formula, functional, remark, high-frequency dielectric constant, static dielectric constant
non-crystalline 68.9SnO2–11.1Ga2O3–11.1HfO2–8.9SiO2 (mol%), r2SCAN+rVV10, a learned potential made the glass, 3.98, 15.2